corundum (aluminium oxide), calcium atom occupying an aluminum lattice site paired with a zirconium atom occupying an aluminum lattice site, charge -1, spin 1/2, about C3 symmetry, nucleus: Al with 6 O at 1.81 to 2.00 Å, 2.89 Å from the atom with the most spin, mean of 3 alike by r2SCAN on HSE06 geometries → aluminum-27 nuclear quadrupole coupling eQV_zz/h 4.45 MHz, ∫(ρ↑ − ρ↓) dV over the atom's Voronoi cell 0.002 electrons
wurtzite aluminium nitride, calcium atom occupying an aluminum lattice site paired with a magnesium atom occupying an aluminum lattice site, charge 0, spin 1, about Cs symmetry, nucleus: Al with 4 N at 1.83 to 1.92 Å, 1.92 Å from the atom with the most spin, mean of 2 alike by PBEsol on HSE06 geometries (remark: the ground state is unsure) → aluminum-27 nuclear quadrupole coupling eQV_zz/h 6.41 MHz, ∫(ρ↑ − ρ↓) dV over the atom's Voronoi cell -0.002 electrons